Simulation summary

At the r2SCAN level, orthorhombic BaRhIn4 (Pmma) shows a CIELAB lightness L* of 82, an a* of -2, a CIELAB yellow-blue coordinate b* of 4 and a metric chroma C*_ab of 5.

According to r2SCAN, orthorhombic Y12Ni5Zn (Immm) has a total magnetic moment per atom of 0.00 Bohr magnetons per atom.

According to r2SCAN, tetragonal Y2MgMnC (P4/mmm) has a wavelength of the reflectance dip of 630 nm and a R at the reflectance dip of 41 %.

According to r2SCAN, trigonal CsPtTeO6 (P312) has a formation energy of -1.03 eV/atom.